Computed values

r2SCAN+rVV10 run on RuCp2 adsorbed on hydroxylated β-Ga2O3(010), with 5.8 terminal OH and 5.8 bridging OH per nm², coverage 0.73 per nm², intact finished: shortest nonbonded distance from adsorbate C to surface Ga = 3.00 Å, largest change in Ru-C bond length on adsorption = 0.021 Å